First-principles data

Ag2Cu7Sn3 [No. 156] by PBEsol => density 9.413 g/cm³, mean distance to the nearest neighbour 2.624 Å, lattice constant a 4.382 Å, lattice constant c 10.79 Å, mean distance from the Ag site to its 14 nearest neighbours 2.881 Å
PtTa2Te6 [No. 12] by r²SCAN+D3(BJ) => density 9.192 g/cm³, mean distance to the nearest neighbour 2.724 Å, lattice constant a 14.40 Å, lattice constant b 3.717 Å, lattice constant c 9.255 Å, β of the conventional cell 105.2 °